At the r²SCAN level, CeThIr2P2 (P-3m1, No. 164) shows a mean Bader charge (Ce) of 1.64 e, a mean Bader charge (Th) of 1.95 e, a mean Bader charge (Ir) of -1.07 e and a mean Bader charge (P) of -0.73 e.

At the r²SCAN level, CsBiO2 (C2/c) shows a mean Bader charge (Cs) of 0.84 e, a mean Bader charge (Bi) of 1.69 e and a mean Bader charge (O) of -1.26 e.

At the r²SCAN level, WFe4Ni (F-43m) shows a mean Bader charge (W) of 0.48 e, a mean Bader charge (Fe) of -0.08 e and a mean Bader charge (Ni) of -0.17 e.

At the r²SCAN level, Ca2Ag4Zn3Ga (P-4m2, No. 115) shows a mean Bader charge (Ca) of 1.44 e, a mean Bader charge (Ag) of -0.66 e, a mean Bader charge (Zn) of -0.06 e and a mean Bader charge (Ga) of -0.02 e.

According to r²SCAN+rVV10, CrPSe3S (C2/m) has a mean Bader charge (Cr) of 1.28 e, a mean Bader charge (P) of 0.71 e, a mean Bader charge (Se) of -0.40 e and a mean Bader charge (S) of -0.78 e.

At the r²SCAN level, La3RhGa2 (Pnma, No. 62) shows a mean Bader charge (La) of 1.22 e, a mean Bader charge (Rh) of -1.34 e and a mean Bader charge (Ga) of -1.16 e.

According to r²SCAN+rVV10, Er(NO3)3 (P21/c, No. 14) has a mean Bader charge (Er) of 2.30 e, a mean Bader charge (N) of 0.90 e and a mean Bader charge (O) of -0.56 e.

At the r²SCAN+rVV10 level, C22H14Br2F4N6O2Zn (C2, No. 5) shows a mean Bader charge (F) of -0.69 e.